Formula	Space group	System	Functional	Remark	Change in rigid work of separation per Pt atom relative to the pure crystal [eV]	Maximum traction under rigid separation [GPa]	Relative change in cohesive strength (peak traction) vs. the pure crystal [%]
metallic rhodium	Fm-3m	(111) cleavage through a layer of substitutional Pt on Rh sites, 1 Pt per 4 primitive in-plane unit cells (planar density 4.0 × 10¹⁴ cm⁻²), electrically neutral cell, fracture plane between layers initially 2.19 Å apart	r²SCAN	not checked against measurements; r2SCAN probably overstates the clean faces' magnetism	-0.38	33.2	-3.8